DFT results

MoSSe in P63mc, sheet, 3 layers by PBE0@PBE (remark: doubtful) -> valence band maximum below the vacuum level 4.4 eV
Cd2Zn3S5 in Cm by GGA-PBEsol -> a-axis lattice constant 6.754 Å, length of lattice vector b 3.900 Å, lattice constant c 16.31 Å
GeSi2C2Sn in I-4m2, no. 119, Sb_Sn, 1 of 5 replaced by MACE-MPA-0 (machine-learned potential) (remark: doubtful: it relaxed to a cell whose proportions differ from the given one's by over 8%) -> substitutional energy 1.0 eV
magnesium germanium nitride (MgGeN2) in P3m1, no. 156, (11-20) face, 6.4 Å thick by SevenNet-l3i5+D3(BJ) (machine-learned potential) -> surface energy σ 1.5 J/m2
PbAgLi2, slab model of the (110) surface, about 9 Å thick, with sodium in place of the outermost lead by GGA-PBEsol -> ⟨d_NN⟩ 2.742 Å, z_max − z_min of the atomic positions 9.434 Å, first-neighbor distance from a substitutional site to the film's host atoms 3.043 Å
W4S5Se3 in Cm, no. 8 by MACE-MPA-0+D3(BJ) (machine-learned potential) -> cell volume per atom 19 Å³ per atom
SnZrS2Se2 in Pm, no. 6 by PBE+D3(BJ) -> formation energy from the elements -0.9 eV per atom
monoclinic aluminum niobate(100) slab in C2/m, no. 12, 5.8 Å thick by GGA-PBE -> theoretical energy gap 3.7 eV
GaInSe2 in R3m, no. 160, 2D sheet, 4-layer by r2SCAN+SOC (remark: doubtful: it includes the strain energy of another functional's geometry) -> cleavage energy 0.0 J/m2
NbTi3Si8 in Amm2, no. 38, As_Si (next to 2 Nb, 4 Si and 2 Ti), x_As = 3.12% by GGA-PBEsol -> a-axis lattice constant 7.158 Å, length of lattice vector b 3.526 Å, lattice constant c 13.47 Å, doped-site bond distance d_avg, averaged over the 8 nearest neighbours 2.615 Å, volumetric strain based on volume per atom 0.560 %
VLaLiO4(100) slab in P4/nmm, no. 129, 3.8 Å thick by r²SCAN (remark: doubtful: it includes the strain energy of another functional's geometry) -> surface energy σ 0.8 J/m2
lutetium scandate (LuScO3) in P3m1, no. 156 by LDA -> a-axis lattice constant 3.428 Å, lattice constant c 5.506 Å
Ga8P6AsSb in Cm, no. 8 by GGA-PBE -> CBM effective mass 0.07 mₑ
orthorhombic barium bromide(001) slab in Pnma, no. 62, 9.9 Å thick by GGA-PBEsol -> theoretical energy gap 4.6 eV
GaB5P3As3 in P3m1, no. 156, Ge_B (site 3 of 5), 1 of 15 replaced by LDA (remark: doubtful: it includes the strain energy of another functional's geometry) -> substitutional energy 1.5 eV
Hf3TiN4 in Pm-3m, V substituting for Ti, 1 in 4 by GGA-PBEsol -> a-axis lattice constant 4.431 Å, doped-site bond distance d_avg, averaged over the 6 nearest neighbours 2.225 Å, volumetric strain based on volume per atom -0.341 %
calcium carbide (CaC2) in I4/mmm, no. 139, Vac_Ca (q = 0), 48-atom cell, Ca-rich growth conditions by PBEsol+D3(BJ) (remark: doubtful: it includes the strain energy of another functional's geometry) -> formation energy 8.6 eV
ThRu2Ge2 in I4/mmm, neutral Ru vacancy, 25-atom cell by r²SCAN -> density of electronic states g(E) within roughly 0.4 eV on either side of the Fermi level 0.492 states/eV per atom
Ni2Co3Si10 in C2/m, no. 12, Vac_Si (q = 0) (site 2 of 5), 45-atom supercell, referenced to the pure elements by r²SCAN -> formation energy 2.1 eV
B2 PdMg, Vac_Pd (q = 0), 32-atom cell, Mg-rich growth conditions by MACE-MPA-0 (machine-learned potential) -> formation energy 0.1 eV
herzenbergite (tin monosulfide), 2D sheet, 3-layer by rev-vdW-DF2 -> cleavage energy 0.5 J/m2
SnO, In substituting for Sn in a sheet, 5.56% In by revPBE+D3(BJ) (remark: doubtful: the average over energy may be far from the value at the Fermi level itself, and can even change the other way) -> density of electronic states g(E) within roughly 0.4 eV on either side of the Fermi level 0.084 states/eV per atom
rhombohedral antimony selenide, 2D sheet, 1-layer by HSE -> theoretical energy gap 1.0 eV [experiment: bulk Sb2Se3 (phase not stated): band gap = 1.2 eV (direct, approximate value)]
Ga3PAsSb(100) slab in Imm2, no. 44, 4.0 Å thick by LDA -> surface energy σ 0.6 J/m2